DFT results

Formula & Symmetry & Case & Theory & Surface energy σ [J/m2] \\
\hline
YOCl & R-3m & (0001) surface, ending in Cl over Y & r2SCAN+rVV10 & 0.11 \\